Calculated properties

| Crystal | Case | Functional | Remark | ΔE_B(Ni 2p3/2) relative to the substrate line [eV] |
|---|---|---|---|---|
| bare NiSi (010) substrate (Pnma axes, b < a, c) | surface Ni atom (bonded to 4 Si, and to C and Zn of the adsorbate; 0.2 Å above the adsorbate-free surface's top heavy atom) beside reacted ZnMe2 (split into CH3Zn (on Ni and Si) and CH3 (on Si)), coverage = 0.89/nm2 | RPBE ΔSCF on r2SCAN+rVV10 geometries | its lab check passed, but had no case like this; the thin slab distorts; the surface is metastable, as it has a lower form; other products may be lower | -0.76 |
| bare Ni(111) slab | surface Ni atom (bonded to 9 Ni; level with the surface's top heavy atom; one of 16 alike) | PBEsol ΔSCF on r2SCAN+rVV10 geometries | about the mean of a spin-split line | -0.36 |